Simulation summary

When Zr2P2S (P-3m1) is calculated with r2SCAN+rVV10, the volume is 19.3 Å³/atom.
We ran PET-MAD-S 1.6 (machine-learned potential) on HfZrW2N4 (I-4m2) and found that its lowest optical phonon at the zone centre (negative if imaginary) is -260.7 cm⁻¹.
We ran DFT (PBEsol) on hexagonal Au$_{2}$BiSn (#187) (remark: without LO-TO splitting) and found that its top optical phonon is 156 cm-1.
We ran SevenNet-l3i5 (machine-learned potential) on breithauptite (NiSb) (uniaxial [0001] strain of -1.5%) and found that its energy relative to the unstrained cell is 1.490 meV/atom and its uniaxial stress, positive in tension is -1.835 GPa.
We ran LAK on AlB2N2P (P3m1) (-1% biaxial strain in the (0001) plane) and found that its calculated smallest direct gap is 2.037 eV.
We ran DFT (PBEsol) on B1 ScSb (pressurized to 4.5 GPa) (remark: without LO-TO splitting) and found that its top optical phonon is 245 cm-1.
We ran DFT (PBEsol) on tetragonal ordered Mg$_{0.5}$Zn$_{0.5}$Te (#115) ((001) in-plane biaxial strain of -0.5%) and found that its strain normal to the (001) plane is 0.598 %.
We ran r2SCAN meta-GGA on tetragonal ZrNb$_{2}$CN$_{2}$ (#139) and found that its lattice constant a is 3.194 Å, its lattice constant c is 13.45 Å, its density is 7.673 g/cm³ and its mean distance to the nearest neighbour is 2.202 Å.